Relaxed structures from a DFT study of interstitial H near the interface of Al2O3 on Al0.25Ga0.75N(0001)

They can include metastable forms and reference structures, such as a clean host or a free molecule. Learned potentials proposed many of the starting structures, and made any amorphous part.

A periodic cell (Al142Ga112H9N150O158, charge -1), relaxed in HSE06:
571
Lattice="11.037 11.47 0 -11.92 11.47 0 -0.3357 -0.4538 23.5157" pbc="T T T"
N -8.425 12.362 0.012
N 3.052 12.359 0.025
N -6.342 14.659 0.046
N 2.535 3.997 0.112
N -0.526 4.79 0.106
N -3.636 5.491 0.077
N 0.798 10.084 0.078
N 5.131 14.653 0.056
N 2.082 15.476 0.133
N -4.098 17.002 0.108
N 0.36 21.564 0.064
N 0.357 1.683 0.206
N 4.695 6.302 0.226
N -4.559 8.588 0.194
N 6.901 8.614 0.208
N -3.222 13.884 0.229
N 8.28 13.868 0.162
N -0.969 16.301 0.217
N 4.269 17.762 0.215
N 1.729 7.08 0.289
N -1.442 7.84 0.335
N -7.529 9.332 0.257
N 3.931 9.338 0.266
N -2.369 10.922 0.342
N 9.113 10.926 0.335
N -5.387 11.632 0.327
N 6.089 11.641 0.334
N -0.046 13.114 0.276
N 1.295 18.56 0.294
N -1.887 19.325 0.339
Ga -1.003 3.006 0.75
Al -6.741 12.935 0.726
Al 4.729 12.934 0.736
Ga -9.735 13.65 0.719
Ga 1.751 13.652 0.749
Ga -1.433 14.461 0.704
Ga -4.566 15.205 0.692
Ga 6.903 15.188 0.691
Ga 1.222 5.249 0.797
Ga -1.906 5.994 0.806
Ga -4.939 6.763 0.786
Ga 6.524 6.78 0.802
Ga -8.912 10.628 0.753
Ga 2.554 10.633 0.771
Ga -0.527 11.327 0.834
Ga -7.6 15.938 0.77
Ga 3.875 15.937 0.776
Ga 0.783 16.739 0.836
Ga -2.366 17.487 0.837
Ga -0.965 22.809 0.808
Al 3.474 7.582 0.861
Ga 0.35 8.35 0.859
Ga -2.815 9.095 0.904
Ga 8.659 9.099 0.903
Al -5.812 9.838 0.863
Al 5.648 9.848 0.877
Al -3.642 12.203 0.892
Al 7.839 12.189 0.888
Al 3.044 19.05 0.851
Ga -0.093 19.825 0.856
N -0.967 2.971 2.707
N 4.309 4.494 2.733
N -4.96 6.799 2.743
N 3.387 7.566 2.748
N -8.931 10.673 2.72
N 2.542 10.674 2.734
N -6.753 12.869 2.676
N 4.724 12.867 2.684
N -9.77 13.642 2.7
N 1.716 13.645 2.725
N -1.403 14.441 2.715
N -4.533 15.209 2.709
N 6.952 15.197 2.695
N 3.87 15.965 2.738
N 2.953 19.036 2.741
N 1.235 5.302 2.756
N -1.87 6.011 2.765
N 6.507 6.812 2.759
N 0.386 8.306 2.802
N -2.76 9.089 2.823
N 8.716 9.096 2.824
N -5.823 9.893 2.752
N 5.647 9.899 2.763
N -0.537 11.364 2.777
N 10.944 11.373 2.754
N -3.685 12.15 2.776
N 7.795 12.155 2.768
N 0.802 16.78 2.787
N -2.319 17.495 2.795
N -0.053 19.782 2.802
Ga 2.545 3.977 3.344
Ga -7.615 9.371 3.346
Al -5.421 11.657 3.34
Al 6.055 11.659 3.345
Al -8.48 12.405 3.333
Al 2.997 12.404 3.349
Ga -3.183 13.954 3.341
Ga -6.284 14.669 3.324
Ga 5.192 14.667 3.323
Ga 0.362 1.699 3.351
Ga -0.532 4.747 3.379
Ga -3.651 5.503 3.358
Ga 4.743 6.287 3.359
Al 1.673 7.043 3.378
Ga -1.417 7.805 3.383
Ga -4.531 8.581 3.407
Ga 6.945 8.587 3.414
Ga 3.857 9.371 3.357
Ga 0.802 10.115 3.409
Ga -2.324 10.891 3.4
Ga 9.159 10.892 3.394
Ga -0.086 13.174 3.355
Ga 8.29 13.948 3.354
Ga 2.105 15.45 3.359
Ga -0.979 16.213 3.376
Ga -4.1 16.981 3.368
Ga 4.306 17.757 3.355
Al 1.237 18.521 3.384
Ga -1.858 19.283 3.391
Ga 0.365 21.589 3.397
N -5.404 11.65 5.245
N 6.077 11.652 5.247
N 0.31 1.723 5.312
N -2.698 2.478 5.316
N 2.54 3.977 5.299
N -0.554 4.707 5.341
N -3.67 5.545 5.314
N -6.687 6.317 5.315
N 4.788 6.316 5.319
N 1.66 7.034 5.279
N -1.447 7.837 5.337
N -7.642 9.39 5.301
N 3.835 9.388 5.309
N -10.655 10.131 5.345
N -8.519 12.369 5.254
N 2.962 12.367 5.267
N -0.13 13.191 5.322
N -3.141 13.948 5.316
N -6.282 14.685 5.286
N 5.201 14.686 5.285
N 2.101 15.448 5.312
N -0.995 16.18 5.348
N -4.115 17.019 5.326
N 1.222 18.511 5.284
N -1.887 19.315 5.345
N -4.494 8.563 5.36
N 6.985 8.567 5.367
N 0.823 10.125 5.354
N -2.311 10.838 5.356
N 9.171 10.842 5.35
Ga 2.094 2.193 5.943
Al -0.976 2.958 5.944
Ga -4.066 3.735 5.916
Ga 4.316 4.507 5.892
Ga 1.22 5.252 5.95
Ga -1.876 6.026 5.92
Al -4.951 6.807 5.909
Al 6.525 6.809 5.914
Ga -8.051 7.586 5.917
Ga 3.424 7.582 5.918
Ga 0.343 8.326 5.938
Al -2.747 9.086 5.932
Al 8.732 9.089 5.935
Ga -5.849 9.871 5.913
Ga 5.628 9.872 5.917
Al -8.929 10.634 5.923
Al 2.547 10.632 5.93
Ga -3.637 12.155 5.921
Ga 7.843 12.152 5.925
Ga -6.748 12.901 5.9
Ga 4.732 12.902 5.903
Ga 1.65 13.663 5.948
Al -1.42 14.43 5.943
Ga -4.507 15.204 5.915
Ga 3.876 15.979 5.893
Ga -2.318 17.498 5.921
Ga -0.096 19.802 5.94
Ga -0.091 -0.079 5.961
Ga -0.535 11.391 5.963
Ga 0.776 16.726 5.95
N 4.268 4.497 7.835
N -4.945 6.808 7.798
N 6.53 6.81 7.804
N -2.727 9.098 7.829
N 8.752 9.101 7.832
N -8.912 10.609 7.825
N 2.565 10.608 7.83
N 3.829 15.968 7.835
N -0.057 -0.049 7.92
N 2.057 2.229 7.922
N -0.979 2.906 7.857
N -4.041 3.702 7.869
N 1.251 5.226 7.927
N -1.861 6.012 7.863
N -8.046 7.626 7.871
N 3.431 7.624 7.872
N 0.347 8.315 7.888
N -5.894 9.878 7.862
N 5.583 9.88 7.865
N -0.501 11.42 7.923
N -3.638 12.177 7.885
N 7.842 12.177 7.885
N -6.763 12.917 7.854
N 4.717 12.917 7.855
N 1.615 13.699 7.928
N -1.423 14.377 7.86
N -4.485 15.172 7.873
N 0.809 16.699 7.93
N -2.303 17.485 7.866
N -0.093 19.789 7.889
Ga -6.72 6.301 8.412
Ga 4.756 6.299 8.417
Ga -4.518 8.62 8.436
Ga 6.96 8.621 8.44
Ga -6.294 14.707 8.439
Ga 5.185 14.707 8.437
Al 0.33 1.69 8.541
Al -2.73 2.451 8.456
Al 2.572 3.97 8.479
Ga -0.571 4.719 8.502
Ga -3.637 5.524 8.464
Ga 1.678 7.054 8.507
Ga -1.422 7.793 8.504
Al -7.622 9.382 8.468
Al 3.856 9.38 8.469
Ga -10.668 10.097 8.537
Ga 0.807 10.095 8.534
Ga -2.286 10.887 8.498
Ga 9.195 10.888 8.499
Ga -5.42 11.665 8.499
Ga 6.059 11.665 8.502
Ga -8.525 12.393 8.509
Ga 2.953 12.394 8.51
Al -0.114 13.161 8.541
Al -3.173 13.921 8.457
Al 2.129 15.442 8.477
Ga -1.015 16.19 8.503
Ga -4.08 16.995 8.467
Ga 1.238 18.526 8.507
Ga -1.862 19.265 8.505
N -2.701 2.473 10.338
N -6.707 6.28 10.331
N 4.768 6.278 10.338
N -3.145 13.942 10.341
N 2.653 3.979 10.389
N -3.666 5.537 10.413
N -4.54 8.699 10.371
N 6.938 8.701 10.374
N -7.623 9.417 10.366
N 3.854 9.415 10.365
N -2.265 10.882 10.446
N 9.217 10.884 10.446
N -6.318 14.742 10.376
N 5.162 14.74 10.373
N 2.211 15.452 10.388
N -4.11 17.008 10.417
N 0.304 1.681 10.492
N -0.602 4.698 10.473
N 1.694 7.029 10.48
N -1.416 7.759 10.451
N -10.625 10.044 10.502
N 0.85 10.043 10.499
N -5.46 11.678 10.461
N 6.02 11.678 10.463
N -8.554 12.362 10.479
N 2.926 12.362 10.479
N -0.14 13.152 10.494
N -1.046 16.17 10.476
N 1.255 18.501 10.481
N -1.857 19.231 10.453
Ga -4.074 3.717 10.912
Ga 1.235 5.199 10.887
Ga -4.517 15.187 10.916
Ga 0.792 16.672 10.887
Al -1.02 2.932 11.038
Al 4.382 4.561 10.99
Ga -4.973 6.867 10.956
Ga 6.504 6.869 10.96
Ga -7.98 7.599 10.967
Ga 3.496 7.599 10.969
Ga -2.731 9.106 11
Ga 8.748 9.108 10.999
Al -5.883 9.91 10.985
Al 5.593 9.911 10.988
Ga -6.798 12.984 11.025
Ga 4.681 12.985 11.025
Al -1.465 14.404 11.041
Al 3.942 16.032 10.98
Ga 2.083 2.231 11.066
Ga 0.34 8.255 11.144
Al -8.924 10.603 11.113
Al 2.552 10.601 11.106
Ga -3.638 12.16 11.053
Ga 7.842 12.16 11.051
Ga 1.642 13.702 11.062
Ga -0.1 19.726 11.147
Ga -1.939 6.009 11.169
Ga -11.977 11.285 11.184
Ga -0.502 11.285 11.18
Ga -2.382 17.482 11.174
H -3.602 12.183 12.592
H 7.883 12.191 12.589
O 1.163 4.987 12.714
O -4.863 7.345 12.719
O 6.602 7.354 12.723
O -6.136 9.908 12.726
O 5.327 9.916 12.728
O -4.592 14.832 12.747
O 6.891 14.832 12.742
O 4.301 16.231 12.743
O 0.713 16.461 12.715
O -7.583 7.483 12.765
O 3.883 7.487 12.77
O -2.4 8.951 12.82
O -7.188 13.488 12.842
O 4.294 13.49 12.843
O -7.189 16.227 12.76
O -2.848 20.429 12.818
O -1.075 2.973 12.861
O -8.88 10.791 12.911
O 2.586 10.781 12.901
O -1.521 14.445 12.866
O 1.874 2.425 12.986
O -2.466 6.103 13.002
O 0.241 7.867 13.045
O -0.241 10.718 12.983
O 1.435 13.899 12.979
O -2.918 17.584 13.007
O -0.203 19.339 13.046
O -0.676 22.187 12.985
Al -3.306 7.637 13.558
Al -6.234 14.842 13.631
Al 5.25 14.85 13.623
Al -3.758 19.119 13.557
Al -2.724 2.841 13.738
Al 0.507 3.564 13.667
Al -6.138 8.291 13.691
Al 5.327 8.304 13.695
Al 0.066 15.036 13.661
Al 4 6.05 13.793
Al 0.838 6.364 13.782
Al -7.304 10.728 13.833
Al 4.157 10.744 13.835
Al -3.172 14.317 13.752
Al 3.564 17.511 13.787
Al 0.395 17.837 13.788
Al -0.897 9.186 13.946
Al -1.342 20.655 13.949
Al -8.601 13.617 13.983
Al 2.879 13.635 13.98
Al -10.341 11.147 14.195
Al 1.139 11.148 14.18
O -0.359 5.331 14.581
O 2.416 6.169 14.64
O -3.229 12.741 14.617
O 8.247 12.74 14.608
O -0.812 16.812 14.584
O 1.981 17.643 14.629
O -4.497 8.555 14.748
O 6.97 8.568 14.749
Al -2.138 5.692 14.794
O -6.383 11.874 14.818
O 5.112 11.869 14.815
O 3.716 14.999 14.835
Al -2.589 17.177 14.802
O -6.361 6.775 14.905
O 5.106 6.79 14.912
O -7.216 9.301 14.863
O 4.244 9.313 14.866
O -7.772 14.969 14.854
O -2.453 3.942 15.039
O -1.87 7.59 14.983
O 2.672 12.148 14.978
O -8.828 12.157 15.008
O 0.006 12.268 15.049
O -2.902 15.426 15.048
O -2.318 19.08 14.979
O 0.434 0.795 15.053
O 0.747 9.644 15.118
O -1.992 10.19 15.114
O 9.479 10.195 15.107
O -5.221 14.371 15.077
O 6.255 14.376 15.077
O 0.308 21.112 15.125
Al -1.746 11.915 15.252
Al 9.724 11.916 15.251
O 0.847 3.34 15.398
Al -4.874 12.544 15.435
Al 6.611 12.552 15.432
O 0.427 14.824 15.383
O -3.949 5.842 15.521
O -4.402 17.323 15.525
Al -3.458 9.531 15.84
Al 8.014 9.543 15.836
Al -4.955 7.231 16.002
Al 6.516 7.244 16.008
Al -3.967 4.13 16.176
Al -4.425 15.607 16.177
Al -0.109 4.728 16.323
Al -0.55 16.22 16.323
Al 2.358 6.35 16.41
O -4.208 10.995 16.395
O 7.279 11.01 16.406
Al -7.409 12.224 16.37
Al 4.085 12.223 16.35
Al 1.931 17.827 16.401
Al 0.118 13.405 16.543
Al 0.551 1.912 16.555
Al -7.436 9.027 16.553
Al 4.03 9.033 16.555
Al -7.59 15.315 16.591
Al 3.919 15.334 16.577
O -8.951 8.105 16.717
O 2.516 8.101 16.723
O -1.18 1.293 16.763
O -1.723 5.665 16.795
O 0.737 6.148 16.841
Al 0.987 9.102 16.766
O -1.6 12.764 16.761
O -2.174 17.18 16.803
O 0.307 17.637 16.817
Al 0.551 20.572 16.779
Al -1.827 7.446 16.913
Al -2.264 18.957 16.907
O -3.484 8.151 16.966
O -5.761 12.792 17.035
O 5.722 12.803 17.031
O -3.931 19.642 16.968
O 3.39 13.736 17.119
O -6.158 7.941 17.215
O 5.311 7.953 17.222
O -8.096 13.728 17.187
O -6.008 15.882 17.206
O 5.5 15.879 17.224
O 3.251 5.106 17.282
O -0.674 8.763 17.296
O -7.518 10.653 17.298
O 3.948 10.663 17.296
O 2.842 16.594 17.266
O -1.113 20.263 17.302
O -0.631 14.875 17.521
O -0.188 3.407 17.558
O -2.978 3.691 17.663
O -3.434 15.183 17.662
Al -4.741 11.743 17.925
Al 6.729 11.755 17.929
Al -2.299 13.868 17.937
Al -1.859 2.374 17.959
O -10.458 12.754 17.982
O 1.089 12.785 17.968
O -9.907 9.789 18.37
O 1.548 9.804 18.356
Al -2.854 16.738 18.546
Al -2.388 5.224 18.56
O -3.412 12.571 18.613
O 8.052 12.566 18.655
O -1.758 7.055 18.838
Al 2.81 13.704 18.788
Al -6.406 7.578 18.937
Al 5.052 7.593 18.945
Al -8.538 13.725 18.909
O -2.193 18.64 18.867
Al -1.187 9.248 18.954
Al -6.025 16.045 19.02
Al 5.45 16.007 19.045
Al -1.663 20.633 18.999
O -5.567 10.698 19.088
O 5.887 10.725 19.09
Al -10.412 11.373 19.094
Al 1.079 11.395 19.094
O 2.146 3.573 19.232
Al 2.91 5.235 19.244
O -2.795 9.99 19.179
O 8.665 10.015 19.229
Al -7.388 10.556 19.213
Al 4.071 10.575 19.216
O -0.638 10.951 19.171
O 1.673 15.07 19.164
Al 2.488 16.692 19.238
O -1.082 22.355 19.216
Al 0.304 3.328 19.333
O 4.628 5.926 19.279
O 1.665 6.566 19.347
O -7.733 8.721 19.263
O 3.719 8.737 19.257
Al -0.172 14.893 19.325
O 4.216 17.383 19.286
O -1.27 16.356 19.371
O 1.244 18.028 19.351
O -0.915 2.043 19.48
O -0.824 4.812 19.516
Al 1.921 8.372 19.526
O -8.507 11.989 19.467
O 2.945 12.001 19.47
O -1.364 13.567 19.471
O 4.35 14.655 19.527
O -4.434 16.696 19.51
Al 1.501 19.824 19.534
O -3.947 5.097 19.576
Al 9.405 11.842 19.572
Al -2.078 11.889 19.576
O -7.044 14.657 19.558
Al -0.199 6.565 19.691
Al -4.359 9.596 19.731
Al 7.087 9.63 19.748
Al -0.641 18.021 19.734
O -4.986 8.006 19.807
O 6.449 8.052 19.832
O 0.092 8.426 19.941
O -0.318 19.885 19.983
O -10.325 11.122 21.017
O 1.135 11.119 21.018
O 0.56 3.505 21.217
O 3.028 5.058 21.174
O -7.487 10.525 21.19
O 3.961 10.531 21.193
O 6.263 13.468 21.237
O 0.155 15.132 21.164
O 2.628 16.508 21.166
O 2.021 8.584 21.346
O -2.675 11.927 21.254
O 8.845 11.994 21.299
O -5.053 13.576 21.294
O -9.423 8.586 21.351
O -8.481 13.674 21.396
O 2.955 13.68 21.437
Al 4.773 14.325 21.409
O -3.078 15.453 21.433
O 5.351 16.145 21.43
O -6.145 16.201 21.441
O -2.547 3.753 21.48
Al -3.89 5.031 21.514
O -0.671 6.28 21.455
O -4.242 9.644 21.501
O 7.203 9.713 21.517
Al -8.727 11.845 21.539
Al -6.586 14.341 21.457
Al -4.378 16.616 21.498
O -1.146 17.696 21.467
O -3.464 6.826 21.61
O -6.655 7.551 21.605
O 4.79 7.572 21.616
O -1.458 9.185 21.642
Al 0.455 9.523 21.642
Al 2.725 11.853 21.556
O -3.94 18.38 21.62
O -1.911 20.653 21.631
Al 0.029 20.982 21.621
Al 2.26 3.548 21.738
Al -0.882 4.45 21.69
Al -4.857 7.976 21.757
Al 6.587 8.034 21.78
Al 7.882 13.499 21.78
Al -3.376 13.617 21.826
Al 1.803 15.05 21.763
Al -1.375 15.771 21.841
Al 4.441 5.828 21.876
Al -7.805 8.92 21.904
Al 3.639 8.93 21.914
Al 4.033 17.279 21.864
Al -1.856 7.45 22.023
Al -2.743 10.382 22.036
Al 8.742 10.387 22.03
Al -2.294 18.9 22.022
H -1.666 13.906 22.134
H 0.015 1.207 22.702
H 1.366 6.656 22.786
H -5.676 11.168 22.819
H 5.785 11.162 22.826
H -0.44 12.68 22.774
H 0.913 18.111 22.791
